Simulation summary

interstitial C near the interface of Al2O3 on 4H-SiC(0001), 4.4 Å into the 4H-SiC from interface 1, the Si face, (0001), of 4H-SiC against Al2O3, bonded to 1 C + 2 Si at charge +2, bonded to 1 C + 3 Si at charge -2 / HSE06 (remark: one site in one model; this method missed its lab check; includes rebonding) / E_vert(0 → -1) − EV in 4H-SiC 3.32 eV / E_relax after vertical transition (0 → -1) 1.07 eV / E_vert(-1 → 0) − EV in 4H-SiC 1.28 eV / E_relax after vertical transition (-1 → 0) 0.97 eV / mass-weighted displacement ΔQ between charge states 0 and -1 5.3 amu^½ Å
a Si vacancy near the interface of SiO2 on 4H-SiC(1-100), 3.8 Å into the 4H-SiC from interface 2, at a site bonded to 4 C / HSE06 (remark: one site in one model; a metastable level; this method missed its lab check) / E_vert(-1 → -2) − EV in 4H-SiC 2.83 eV / E_relax after vertical transition (-1 → -2) 0.41 eV / E_vert(-2 → -1) − EV in 4H-SiC 2.01 eV / E_relax after vertical transition (-2 → -1) 0.41 eV / mass-weighted displacement ΔQ between charge states -1 and -2 1.1 amu^½ Å